| Compound | Symmetry | Method | Remark | V2O5–Nb2O5 mixing energy (P21/m endmembers as reference) [meV atom⁻¹] |
|---|---|---|---|---|
| monoclinic Nb3VO10 | Pm | MS1 | doubtful: it includes the strain energy of another functional's geometry | 24.62 |